Computed values

Task: estimate the MACE-MPA-0 (machine-learned potential) result for Ni2Pd2GeSi3 in No. 6 (under uniaxial strain of -1.5% in the [001] direction).
Answer: volume 13.7 Å3/atom

Q: What does MACE-MPA-0 (machine-learned potential) give for lithium niobium selenide (Li2NbSe2) in No. 115 (+2.4% (001) biaxial strain) (remark: doubtful: it relaxed to a cell whose proportions differ from the given one's by over 8%)?
A: The volume is 21.1 Å3/atom.

Task: estimate the PBE+D3(BJ) result for CdSnO2 in P21/m (at 9 GPa).
Answer: volume 15.2 Å3/atom

Q: What does PET-MAD-S 1.6 (machine-learned potential) give for indium gallium nitride (InGaN2) in No. 26 (under uniaxial strain of -0.75% in the [010] direction)?
A: The volume is 13.3 Å3/atom.

Q: What does CHGNet 0.3.0 (machine-learned potential) give for CsSb2Se6 in No. 227?
A: The volume is 34.0 Å3/atom.

Task: estimate the DFT-r2SCAN result for lead scandium tantalate (Pb2ScTaO6) in No. 38.
Answer: volume 13.8 Å3/atom

Q: What does DFT-PBEsol give for titanium molybdenum nitride (Ti4MoN5) in No. 166 (under uniaxial strain of -3% in the [0001] direction)?
A: The volume is 9.3 Å3/atom.

Task: estimate the DFT-PBEsol result for zirconium titanium nitride (ZrTiN2) in No. 123 (under uniaxial strain of +1% in the [001] direction).
Answer: volume 10.8 Å3/atom

Q: What does SevenNet-0+D3(BJ) (machine-learned potential) give for InGaAl2O6 in R3?
A: The volume is 9.8 Å3/atom.

Task: estimate the MACE-MPA-0 (machine-learned potential) result for LiHfZr2 in Pmm2 (+1.5% uniaxial strain along [001]).
Answer: volume 21.7 Å3/atom

Q: What does DFT-PBE give for vacancy-ordered double perovskite rubidium hexabromoplatinate?
A: The volume is 34.5 Å3/atom.

Task: estimate the PET-OMAD-S+D3(BJ) (machine-learned potential) result for tungsten molybdenum sulfide (WMoS4) in No. 187 (under an applied pressure of 0.5 GPa).
Answer: volume 16.3 Å3/atom

Q: What does MACE-MPA-0 (machine-learned potential) give for silver tantalum niobium oxide (Ag2TaNbO6) in No. 146 (-2% (0001) biaxial strain)?
A: The volume is 12.4 Å3/atom.

Q: What does DFT-PBE give for Si4GeC3 in Cm (+0.75% uniaxial strain along [010])?
A: The volume is 12.9 Å3/atom.

Task: estimate the rev-vdW-DF2 result for ZrSi7C4Ge4 in No. 156.
Answer: volume 15.2 Å3/atom

Task: estimate the WC result for the Hf-Mg compound HfMg in No. 187.
Answer: volume 21.3 Å3/atom

Task: estimate the DFT-PBE result for gallium aluminum arsenide (Ga2AlAs3) in No. 119 (+2% (001) biaxial strain).
Answer: volume 24.2 Å3/atom

Q: What does PET-OMat-S (machine-learned potential) give for tin germanide (SnGe) in No. 216 (-1.5% (110) biaxial strain)?
A: The volume is 29.4 Å3/atom.

Task: estimate the DFT-PBE result for titanium tungsten nitride (TiWN2) in No. 166.
Answer: volume 9.9 Å3/atom

Q: What does PET-OMAD-S (machine-learned potential) give for TiNb4C2N3 in R-3m (at 2.5 GPa)?
A: The volume is 10.4 Å3/atom.

Q: What does DFT-PBEsol give for Fe2Pt3Ni3 in P4mm (-2% biaxial strain in the (001) plane)?
A: The volume is 12.4 Å3/atom.

Task: estimate the DFT-PBEsol result for potassium tantalum niobium oxide (K2TaNbO6) in No. 225.
Answer: volume 12.7 Å3/atom

Task: estimate the DFT-PBEsol result for spinel Rh2CdO4.
Answer: volume 12.0 Å3/atom

Task: estimate the PET-OMAD-S (machine-learned potential) result for Sn4Cd2S3Se3 in No. 10.
Answer: volume 23.7 Å3/atom